Se0.39Te0.38Ge0.23 glass was studied in r2SCAN with HSE06's shift (remark: a learned potential made the glass; this method failed a lab check: Tauc gap, between like materials), where its computed Tauc gap equals 1.024 eV.